Formula  Space group  Case  Method  Remark  Result
tetragonal CdSiN2  I-42d  -  DFT (LDA)  -  frequency of the lowest Γ-point optical mode (negative values denote imaginary frequencies) 127.7 cm^-1; average electronic part of the relative permittivity 5.715; isotropically averaged refractive index n(λ → ∞) 2.390; double refraction (n_e − n_o) -0.073
tetragonal intermetallic TiZn2Al  P4/mmm  -  DFT-PBEsol  -  ΔE_f -0.3 eV/atom
SrInGeH  P3m1  -  SevenNet-0 (machine-learned potential)  -  Voigt–Reuss–Hill shear modulus 12.66 GPa; Hill-averaged Young's modulus 32.96 GPa; C11 54.16 GPa; C12 23.92 GPa; C13 18.28 GPa; C33 31.75 GPa
Li4HgN2  R-3m  -  DFT-r2SCAN  -  isotropic average of the lattice thermal conductivity tensor at 300 K 5.405 W m-1 K-1; lattice thermal conductivity κ_⊥ (normal to c) at 300 K 4.694 W m-1 K-1; lattice thermal conductivity parallel to c (300 K) 6.827 W m-1 K-1; mean κ_lat of the monoisotopic crystal at T = 300 K 5.476 W m-1 K-1
triclinic ordered SrSi1.5Ge0.5O5  P-1  -  DFT-PBEsol  without LO-TO splitting  highest optical phonon frequency at Γ 946 cm^-1
tetragonal yttrium scandium indium nitride YSc2InN4  I4/mmm  -1% strain applied along the [110] axis  DFT-HSE06  -  calculated minimum vertical band gap 1.739 eV
YSn3As4  Pm-3m  -  DFT (LDA)  -  V/N 23 Å³/atom
monoclinic ordered Y2NBr0.5Cl2.5  Cm  -  PET-OMAD-S (machine-learned potential)  -  Voigt–Reuss–Hill shear modulus 18.41 GPa; Hill-averaged Young's modulus 44.99 GPa; highest Γ-point phonon frequency of the simulation cell 596.9 cm^-1; Y2NCl3–Y2NBr3 mixing energy (C2/m endmembers as reference) -1.981 meV atom⁻¹; ν_VRH 0.222; polycrystalline longitudinal elastic wave velocity v_l 3.617 km s⁻¹